DFT results

r²SCAN+rVV10 predicts that C₄H₁₂N₂O₈SeU [C2/m] has a distance to the next valence band of 0.13 eV.
DFT-r2SCAN predicts that TlCuZrSe₃ [Cmcm] has a distance to the next valence band of 0.24 eV.
DFT-r2SCAN predicts that NaNdSiS₄ [P2₁/m] has a distance to the next valence band of 0.07 eV.
DFT-r2SCAN predicts that ZnGa4As4S [R3m] has a distance to the next valence band of 0.00 eV.
r²SCAN+rVV10 predicts that GaGeBr₃ [Cmcm] has a distance to the next valence band of 0.35 eV.
r²SCAN+rVV10 gives ThNBr [P4/nmm] a distance to the next valence band of 0.51 eV.
r²SCAN+rVV10 gives C₁₈H₁₈GeSn [P1̄] a distance to the next valence band of 0.00 eV.
r²SCAN+rVV10 gives C9H6F3NOS [P21] a distance to the next valence band of 0.00 eV.
r²SCAN+rVV10 predicts that C₂H₆N₆ [P2₁/c] has a distance to the next valence band of 0.00 eV.
DFT-r2SCAN gives Mg₃TeO₆ [P2₁/c] a distance to the next valence band of 0.00 eV.
r²SCAN+rVV10 predicts that RbKBi₂S₄ [C2] has a distance to the next valence band of 0.21 eV.
r²SCAN+rVV10 gives CsRbY₂S₄ [P6̄m2] a distance to the next valence band of 0.00 eV.
DFT-r2SCAN gives CaZnTeO₅ [C2/c] a distance to the next valence band of 0.02 eV.
DFT-r2SCAN predicts that SrZnP₁₄ [Pnma] has a distance to the next valence band of 0.00 eV.
DFT-r2SCAN predicts that Ba₂Mg₁₂Ge₇ [P3̄] has a distance to the next valence band of 0.05 eV.
r²SCAN+rVV10 predicts that Rb₃SrCa₂Cl₉ [P3̄m1] has a distance to the next valence band of 0.00 eV.
DFT-r2SCAN predicts that ordered Cd₀.₁₂₅Zn₀.₈₇₅Se [F4̄3m] has a distance to the next valence band of 0.00 eV.
DFT-r2SCAN predicts that Rb₃K₂NpO₆ [C2/m] has a distance to the next valence band of 0.00 eV.
DFT-r2SCAN gives Hf₂TiPd₄Sb₄ [I4̄2m] a distance to the next valence band of 0.35 eV.
DFT-r2SCAN gives GeSi [P21] a distance to the next valence band of 0.01 eV.
DFT-r2SCAN predicts that Na₃Mg₂H₇ [I4/mmm] has a distance to the next valence band of 0.01 eV.
DFT-r2SCAN gives Ag₂O [Cmcm] a distance to the next valence band of 0.25 eV.
DFT-r2SCAN gives triplite-type Cd₂(PO₄)F a distance to the next valence band of 0.01 eV.
r²SCAN+rVV10 gives 1T-SnSeS a distance to the next valence band of 0.00 eV.
DFT-r2SCAN gives LiYOSe [P4/nmm] a distance to the next valence band of 0.00 eV.
r²SCAN+rVV10 predicts that K₂PbCd₂Te₄ [C2/m] has a distance to the next valence band of 0.63 eV.
DFT-r2SCAN gives CaSbF₅ [Pbcm] a distance to the next valence band of 0.00 eV.
r²SCAN+rVV10 predicts that K2PmHoTe4 [P2/m] has a distance to the next valence band of 0.00 eV.
r²SCAN+rVV10 predicts that Rb₃AsSe₄ [Pnma] has a distance to the next valence band of 0.00 eV.
r²SCAN+rVV10 gives Tl₂SiSeS₂ [P1̄] a distance to the next valence band of 0.13 eV.
DFT-r2SCAN gives ordered AgTe₀.₅S₀.₅ [P2₁] a distance to the next valence band of 0.52 eV.
r²SCAN+rVV10 predicts that CsNaPdBi2 [Cmcm] has a distance to the next valence band of 0.00 eV.